Computed values

## Ga₃RuMg₂ in R3̄m
mBEEF results
remark: doubtful: it includes the strain energy of another functional's geometry
formation energy: -0.39 eV per atom

## ZnCoZr in Cmcm, under uniaxial strain of +1.6% in the [001] direction
MACE-MPA-0 (machine-learned potential) results
remark: without LO-TO splitting
highest zone-center phonon frequency: 226 cm⁻¹

## Hg₃Zn₃SeTe₅ in Pmm2
DFT (PBEsol) results
bulk modulus: 47 GPa

## PdSrH₂ in R3̄m
vdW-DF-cx results
elastic Debye temperature: 216.2 K

## cubic cadmium sulfide in F4̄3m
HSE06 hybrid DFT results
computed band gap: 2.13 eV
experiment: band gap 2.41 eV (cubic)

## BiAgCaBa in F4̄3m
r2SCAN meta-GGA results
computed smallest direct gap: 0.661 eV

## Zn₂MgS₃ in P3m1
DFT (PBEsol) results
remark: without LO-TO splitting
highest zone-center phonon frequency: 379 cm⁻¹

## CuMoFr₂I₆ in Fm3̄m
r2SCAN meta-GGA results
remark: not the ground state
largest spin moment on one atom: 2.605 μB

## WTi3Si4 in Pmm2
DFT (PBEsol) results
volume: 14.5 Å³ per atom

## ZnV₅ in Cmmm
r2SCAN meta-GGA results
volume: 13.3 Å³ per atom

## Hg₂Zn₂SeTe₃ in P3m1, -2.4% (101̄0) biaxial strain
DFT-LDA results
lowest optical phonon at the zone centre (negative if imaginary): 16.90 cm⁻¹

## GeTiO₄ in Cc, -1% (100) biaxial strain
r²SCAN+D3(BJ)-ATM+SOC results
volume: 18.6 Å³ per atom

## Fe₄LaCa₃C₄ in I4mm, -1.5% (100) biaxial strain
DFT (PBEsol) results
remark: without LO-TO splitting
highest zone-center phonon frequency: 631 cm⁻¹

## GaBP₂ in P3m1, uniaxial strain ∥ [11̄00]: +2%, transverse dimensions constant
DFT (PBEsol) results
energy relative to the unstrained cell: 4.034 meV/atom
uniaxial stress, positive in tension: 4.133 GPa

## C40 chromium disilicide in P6₂22
GW (G0W0 from HSE06) results
computed smallest direct gap: 1.065 eV
experiment: smallest direct gap 0.67 eV (optical absorption)

## Y₄NS₃ in I4/mmm
optB88-vdW results
density of states within about 0.2 eV of the Fermi level: 0.367 states/eV per atom